Simulation summary

According to DFT (r2SCAN), the Ni_Fe defect in La-Fe-Sn compound LaFeSn3 (space group I4mm) (1/5 substitution) has a ΔE_sub of -1.40 eV.

At the DFT-PBEsol level, the Hg_Cu defect in strontium copper zinc antimonide Sr2CuZn2Sb3 (space group P6_3/mmc) (1/6 substitution) shows a ΔE_sub of 0.50 eV.

At the hybrid DFT (HSE06) level, the Al_Ni defect in ruthenium nickel boride Ru2NiB2 (space group P4/mbm) (1/8 substitution) (remark: doubtful: it includes the strain energy of another functional's geometry) shows a ΔE_sub of -0.81 eV.

According to MACE-MPA-0 (machine-learned potential), Ag substituting for Rh in BaRh2In9 (space group P6/mmm) (1 in 4) has a ΔE_sub of 1.49 eV.

At the HISS level, a sheet of copper zirconium sulfide Cu2ZrS3 (space group P2_1/m) (3L) shows an ionization potential of 6.34 eV.

At the DFT (r2SCAN) level, the Pt-Cu-Al compound Pt2CuAl2 (space group P4/mbm) shows a cell parameter a of 7.254 Å and a cell length c of 2.807 Å.

At the HISS level, Hf3Zr2CN4 (space group C2/m) shows an average DOS within approximately ±0.4 eV of the Fermi level of 0.226 states/eV per atom.

According to MS-B86bl, a (110) film of Zr-Nb-In compound Zr2NbIn (approximately 12 Å thick, with Sn on the outermost In sites) has an average DOS within approximately ±0.2 eV of the Fermi level of 1.163 states/eV per atom.

At the DFT-PBEsol level, the Hf-Pt-Cd compound HfPtCd (space group P2_1/m) shows an average DOS within approximately ±0.4 eV of the Fermi level of 0.464 states/eV per atom.

At the DFT-PBEsol level, the barium calcium sulfide Ba2CaS3 (space group Immm) shows a B0 of 49 GPa.

According to HSE06@PBE, ordered K0.5Na0.5H (space group P4/mmm) has a calculated band-gap energy of 3.47 eV.

At the DFT (r2SCAN) level, the (110) face of yttrium manganese silicide YMn4Si2 (space group Cmmm) (14.7 Å thick film) shows an average nearest-neighbor distance ⟨dNN⟩ of 2.375 Å, a film thickness t from the outermost nuclear positions of 14.25 Å and a shortest interatomic contact of 2.176 Å.

According to TM, the v_Ta^0 defect in hafnium tantalum germanide Hf2TaGe2 (space group P4/mbm) (30-atom supercell) has an average DOS within approximately ±0.4 eV of the Fermi level of 0.471 states/eV per atom.

According to DFT (r2SCAN), the (010) face of aluminum niobate (AlNbO4) (space group C2/c) (10.1 Å thick film) has an ionization potential of 7.25 eV.

At the DFT (r2SCAN) level, the Mg-In-Al compound Mg9In2Al (space group P4/mmm) shows a cell parameter a of 4.423 Å and a cell length c of 13.35 Å.

According to hybrid DFT (HSE06), TiPtO4 (space group I41md) has a calculated band-gap energy of 2.33 eV.

At the DFT-PBEsol level, Ta substituting for Nb (site 4 of 4) in Nb15Rh (space group Pm-3m) (1 in 30) shows a ΔE_sub of -0.02 eV.

At the hybrid DFT (HSE06) level, the Br_F defect in KFeFCl2 (space group P4/mmm) (1/6 substitution) (remark: doubtful) shows a calculated widest band gap in the vicinity of the Fermi level of 3.744 eV.

At the DFT (r2SCAN) level, the Ag_Ca^0 defect in Ca-La-Ag compound CaLa4Ag5 (space group P4/mmm) (40-atom supercell) shows an average DOS within approximately ±0.4 eV of the Fermi level of 0.878 states/eV per atom.

At the PET-OMAD-S (machine-learned potential) level, the (110) face of Y-Hf-Ru compound YHf4Ru5 (space group P4/mmm) (9.1 Å thick film) shows a surface energy of 2.15 J/m².

At the r2SCAN+D3(BJ) level, the B_i^0 defect in Sb3Te2S (space group P-3m1) (48-atom host supercell, chemical potentials taken from the elemental phases) (remark: doubtful) shows a formation energy of 2.56 eV.

According to DFT-PBEsol, the (110) surface of RhNi4 (space group I4/m) (4.0 Å film) has a workfunction of 4.60 eV.

According to r2SCAN+rVV10, Cd substituting for Cu in Hf3Cu2Zn3 (space group P-62m) (1 in 6) has a ΔE_sub of 1.08 eV.

At the DFT (LDA) level, the (010) surface of CoNiAs (space group Pnma) (5.2 Å film) shows an average DOS within approximately ±0.2 eV of the Fermi level of 0.745 states/eV per atom.